DFT results

When Ca2AgSb (P4/mmm) is calculated with r2SCAN+rVV10, the unscreened intraband plasma energy is 2.94 eV, the smallest eigenvalue of the unscreened plasma frequency tensor is 2.64 eV, the energy of the lowest-lying plasmon is 12.10 eV, the −Re(ε)/Im(ε) at a wavelength of 633 nm is 0.14, the solar absorptance of an opaque sample is 51 % and the fraction of daylight transmitted by a 10-nm-thick film is 40 %. We ran r²SCAN on Y3AuIn2 (P4/mmm) and found that its unscreened intraband plasma energy is 3.89 eV, its smallest eigenvalue of the unscreened plasma frequency tensor is 3.84 eV, its energy of the lowest-lying plasmon is 12.11 eV, its −Re(ε)/Im(ε) at a wavelength of 633 nm is 0.09, its solar absorptance of an opaque sample is 43 % and its fraction of daylight transmitted by a 10-nm-thick film is 23 %. When YCo2SnC (Cmcm) is calculated with r²SCAN, the unscreened intraband plasma energy is 3.02 eV, the smallest eigenvalue of the unscreened plasma frequency tensor is 2.64 eV, the energy of the lowest-lying plasmon is 16.34 eV, the solar absorptance of an opaque sample is 49 %, the fraction of daylight transmitted by a 10-nm-thick film is 26 % and the width of the hyperbolic region is 0.00 eV. When Sr5Ca2Sn3N2 (Cmmm) is calculated with r²SCAN, the unscreened intraband plasma energy is 1.64 eV, the smallest eigenvalue of the unscreened plasma frequency tensor is 0.58 eV, the energy of the lowest-lying plasmon is 7.40 eV, the solar absorptance of an opaque sample is 63 %, the fraction of daylight transmitted by a 10-nm-thick film is 39 % and the width of the hyperbolic region is 0.00 eV. We ran r²SCAN on Zr2Au3Zn3 (R3m) and found that its unscreened intraband plasma energy is 3.98 eV, its smallest eigenvalue of the unscreened plasma frequency tensor is 3.78 eV, its energy of the lowest-lying plasmon is 13.25 eV, its solar absorptance of an opaque sample is 44 %, its fraction of daylight transmitted by a 10-nm-thick film is 26 % and its width of the hyperbolic region is 0.00 eV. We ran r²SCAN on Ba2Au3GaGe4 (P-4m2) and found that its unscreened intraband plasma energy is 3.97 eV, its smallest eigenvalue of the unscreened plasma frequency tensor is 2.31 eV, its energy of the lowest-lying plasmon is 11.97 eV, its −Re(ε)/Im(ε) at a wavelength of 633 nm is 0.14, its solar absorptance of an opaque sample is 40 % and its fraction of daylight transmitted by a 10-nm-thick film is 29 %. When LaEuIr2B2N2 (P4mm) is calculated with r²SCAN, the unscreened intraband plasma energy is 3.47 eV, the smallest eigenvalue of the unscreened plasma frequency tensor is 1.86 eV, the energy of the lowest-lying plasmon is 15.07 eV, the solar absorptance of an opaque sample is 53 %, the fraction of daylight transmitted by a 10-nm-thick film is 38 % and the width of the hyperbolic region is 0.00 eV. When NbV2Mo6 (P-1) is calculated with r²SCAN, the unscreened intraband plasma energy is 6.88 eV, the smallest eigenvalue of the unscreened plasma frequency tensor is 6.39 eV, the energy of the lowest-lying plasmon is 11.09 eV, the −Re(ε)/Im(ε) at a wavelength of 633 nm is 0.11, the solar absorptance of an opaque sample is 33 % and the fraction of daylight transmitted by a 10-nm-thick film is 15 %. We ran r²SCAN on CaAu2ZnAl2 (P-3m1) and found that its unscreened intraband plasma energy is 6.18 eV, its smallest eigenvalue of the unscreened plasma frequency tensor is 2.95 eV, its energy of the lowest-lying plasmon is 12.96 eV, its −Re(ε)/Im(ε) at a wavelength of 633 nm is 0.08, its solar absorptance of an opaque sample is 33 % and its fraction of daylight transmitted by a 10-nm-thick film is 20 %. When Sr2AgIn3Ga4 (P-4m2) is calculated with r²SCAN, the unscreened intraband plasma energy is 4.41 eV, the smallest eigenvalue of the unscreened plasma frequency tensor is 2.66 eV, the energy of the lowest-lying plasmon is 11.86 eV, the solar absorptance of an opaque sample is 39 %, the fraction of daylight transmitted by a 10-nm-thick film is 19 % and the width of the hyperbolic region is 0.00 eV. When LaY2Mg3Ir2Pt (Amm2) is calculated with r²SCAN, the unscreened intraband plasma energy is 2.85 eV, the smallest eigenvalue of the unscreened plasma frequency tensor is 2.34 eV, the energy of the lowest-lying plasmon is 12.24 eV, the −Re(ε)/Im(ε) at a wavelength of 633 nm is 0.15, the solar absorptance of an opaque sample is 40 % and the fraction of daylight transmitted by a 10-nm-thick film is 24 %. We ran r²SCAN on GdMnSi (P4/nmm) and found that its unscreened intraband plasma energy is 1.50 eV, its smallest eigenvalue of the unscreened plasma frequency tensor is 1.45 eV, its energy of the lowest-lying plasmon is 15.32 eV, its solar absorptance of an opaque sample is 52 %, its fraction of daylight transmitted by a 10-nm-thick film is 27 % and its width of the hyperbolic region is 0.00 eV. We ran r²SCAN on La2Pt6Si (P-3m1) and found that its unscreened intraband plasma energy is 3.63 eV, its smallest eigenvalue of the unscreened plasma frequency tensor is 3.38 eV, its energy of the lowest-lying plasmon is 12.33 eV, its solar absorptance of an opaque sample is 45 %, its fraction of daylight transmitted by a 10-nm-thick film is 20 % and its width of the hyperbolic region is 0.00 eV. We ran r²SCAN on LaAl2Ge2 (P-3m1) and found that its unscreened intraband plasma energy is 4.37 eV, its smallest eigenvalue of the unscreened plasma frequency tensor is 1.93 eV, its energy of the lowest-lying plasmon is 14.45 eV, its onset of interband transitions is 0.34 eV, its solar absorptance of an opaque sample is 52 % and its fraction of daylight transmitted by a 10-nm-thick film is 26 %. We ran r²SCAN on Y2PtAl6Ge4 (R-3m) and found that its unscreened intraband plasma energy is 3.83 eV, its smallest eigenvalue of the unscreened plasma frequency tensor is 1.84 eV, its energy of the lowest-lying plasmon is 16.04 eV, its solar absorptance of an opaque sample is 50 %, its fraction of daylight transmitted by a 10-nm-thick film is 22 % and its width of the hyperbolic region is 0.09 eV. We ran r²SCAN on CaCuZn (Imm2) and found that its unscreened intraband plasma energy is 4.91 eV, its smallest eigenvalue of the unscreened plasma frequency tensor is 4.18 eV, its energy of the lowest-lying plasmon is 11.47 eV, its −Re(ε)/Im(ε) at a wavelength of 633 nm is 0.78, its solar absorptance of an opaque sample is 29 % and its fraction of daylight transmitted by a 10-nm-thick film is 30 %. When HgIn3F3 (P21/m) is calculated with r2SCAN+rVV10, the unscreened intraband plasma energy is 1.73 eV, the smallest eigenvalue of the unscreened plasma frequency tensor is 0.95 eV, the energy of the lowest-lying plasmon is 6.13 eV, the solar absorptance of an opaque sample is 60 %, the fraction of daylight transmitted by a 10-nm-thick film is 38 % and the width of the hyperbolic region is 0.00 eV. We ran r²SCAN on La2Pd4Au2Ge (I4/mmm) and found that its unscreened intraband plasma energy is 4.43 eV, its smallest eigenvalue of the unscreened plasma frequency tensor is 3.76 eV, its energy of the lowest-lying plasmon is 10.57 eV, its −Re(ε)/Im(ε) at a wavelength of 633 nm is 0.31, its solar absorptance of an opaque sample is 41 % and its fraction of daylight transmitted by a 10-nm-thick film is 34 %. We ran r²SCAN on MgAg8Sn2 (C2/m) and found that its unscreened intraband plasma energy is 5.93 eV, its smallest eigenvalue of the unscreened plasma frequency tensor is 5.57 eV, its energy of the lowest-lying plasmon is 9.00 eV, its −Re(ε)/Im(ε) at a wavelength of 633 nm is 0.98, its solar absorptance of an opaque sample is 23 % and its fraction of daylight transmitted by a 10-nm-thick film is 22 %. When InBi2 (P21/m) is calculated with r2SCAN+rVV10, the unscreened intraband plasma energy is 4.42 eV, the smallest eigenvalue of the unscreened plasma frequency tensor is 3.26 eV, the energy of the lowest-lying plasmon is 12.02 eV, the −Re(ε)/Im(ε) at a wavelength of 633 nm is 0.25, the solar absorptance of an opaque sample is 33 % and the fraction of daylight transmitted by a 10-nm-thick film is 16 %. We ran r²SCAN on Nb3RhIr2 (P4/mmm) and found that its unscreened intraband plasma energy is 7.36 eV, its smallest eigenvalue of the unscreened plasma frequency tensor is 6.84 eV, its energy of the lowest-lying plasmon is 12.84 eV, its solar absorptance of an opaque sample is 35 %, its fraction of daylight transmitted by a 10-nm-thick film is 12 % and its width of the hyperbolic region is 0.00 eV. When YCoRhSi2 (I-4m2) is calculated with r²SCAN, the unscreened intraband plasma energy is 4.09 eV, the smallest eigenvalue of the unscreened plasma frequency tensor is 3.48 eV, the energy of the lowest-lying plasmon is 17.23 eV, the −Re(ε)/Im(ε) at a wavelength of 633 nm is 0.22, the solar absorptance of an opaque sample is 44 % and the fraction of daylight transmitted by a 10-nm-thick film is 35 %. When YSc6Te8 (Fm-3m) is calculated with r2SCAN+rVV10, the unscreened intraband plasma energy is 3.73 eV, the energy of the lowest-lying plasmon is 1.49 eV, the width Δ(ħω) of the transparency band above the plasmon is 0.00 eV, the solar absorptance of an opaque sample is 60 %, the fraction of daylight transmitted by a 10-nm-thick film is 58 % and the average interband ε₂ between 800 and 2500 nm is 4.5. When RhIrGa2 (Fm-3m) is calculated with r²SCAN, the unscreened intraband plasma energy is 5.20 eV, the energy of the lowest-lying plasmon is 19.84 eV, the solar absorptance of an opaque sample is 46 %, the fraction of daylight transmitted by a 10-nm-thick film is 27 % and the average interband ε₂ between 800 and 2500 nm is 21. We ran r²SCAN on Sc5Mg4Rh (P4/mmm) and found that its unscreened intraband plasma energy is 3.66 eV, its smallest eigenvalue of the unscreened plasma frequency tensor is 3.51 eV, its energy of the lowest-lying plasmon is 11.88 eV, its −Re(ε)/Im(ε) at a wavelength of 633 nm is 0.27, its solar absorptance of an opaque sample is 42 % and its fraction of daylight transmitted by a 10-nm-thick film is 34 %. When La4Bi2PSe (P2/m) is calculated with r2SCAN+rVV10, the unscreened intraband plasma energy is 2.97 eV, the smallest eigenvalue of the unscreened plasma frequency tensor is 2.90 eV, the energy of the lowest-lying plasmon is 0.80 eV, the width Δ(ħω) of the transparency band above the plasmon is 0.05 eV, the solar absorptance of an opaque sample is 65 % and the fraction of daylight transmitted by a 10-nm-thick film is 44 %. When ZrZn12 (I4/mmm) is calculated with r²SCAN, the unscreened intraband plasma energy is 5.30 eV, the smallest eigenvalue of the unscreened plasma frequency tensor is 4.88 eV, the energy of the lowest-lying plasmon is 13.01 eV, the solar absorptance of an opaque sample is 38 %, the fraction of daylight transmitted by a 10-nm-thick film is 13 % and the width of the hyperbolic region is 0.00 eV. We ran r²SCAN on La4NiIr3 (Pmm2) and found that its unscreened intraband plasma energy is 3.44 eV, its smallest eigenvalue of the unscreened plasma frequency tensor is 3.11 eV, its energy of the lowest-lying plasmon is 10.77 eV, its solar absorptance of an opaque sample is 42 %, its fraction of daylight transmitted by a 10-nm-thick film is 16 % and its width of the hyperbolic region is 0.00 eV. We ran r²SCAN on Pd5CuAu6 (Immm) and found that its unscreened intraband plasma energy is 5.79 eV, its smallest eigenvalue of the unscreened plasma frequency tensor is 5.48 eV, its energy of the lowest-lying plasmon is 22.76 eV, its −Re(ε)/Im(ε) at a wavelength of 633 nm is 0.44, its solar absorptance of an opaque sample is 35 % and its fraction of daylight transmitted by a 10-nm-thick film is 30 %. When SrMg2Zn4 (I4/mmm) is calculated with r²SCAN, the unscreened intraband plasma energy is 4.88 eV, the smallest eigenvalue of the unscreened plasma frequency tensor is 4.80 eV, the energy of the lowest-lying plasmon is 11.59 eV, the −Re(ε)/Im(ε) at a wavelength of 633 nm is 0.63, the solar absorptance of an opaque sample is 28 % and the fraction of daylight transmitted by a 10-nm-thick film is 14 %. When Ni2Nb9S6 (P-62m) is calculated with r²SCAN, the unscreened intraband plasma energy is 1.41 eV, the smallest eigenvalue of the unscreened plasma frequency tensor is 0.78 eV, the energy of the lowest-lying plasmon is 8.88 eV, the solar absorptance of an opaque sample is 48 %, the fraction of daylight transmitted by a 10-nm-thick film is 24 % and the width of the hyperbolic region is 0.00 eV. We ran r²SCAN on Y2AsO (Pmmn) and found that its unscreened intraband plasma energy is 2.23 eV, its smallest eigenvalue of the unscreened plasma frequency tensor is 0.25 eV, its energy of the lowest-lying plasmon is 0.82 eV, its onset of interband transitions is 0.85 eV, its width Δ(ħω) of the transparency band above the plasmon is 0.03 eV and its solar absorptance of an opaque sample is 68 %.